Computed values

formula  symmetry  case  functional  E_f [eV/atom]
KTl2AlF6  Fm-3m  -  r²SCAN  -2.98
MnBe4P  F-43m  -  r²SCAN  0.04
CrPt  No. 123  NM calculation  PBE  -0.11
Gd₂Bi₄O₉  No. 132  -  r²SCAN  -2.06
SrCdSiS₄  No. 40  -  r2SCAN+rVV10  -1.33
orthorhombic dilithium iron tetrachloride  No. 74  -  r²SCAN  -1.66
SrFeIO₆  No. 149  -  r²SCAN  -1.48
lanthanum diselenide (LaSe₂)  No. 14  -  r²SCAN  -2.02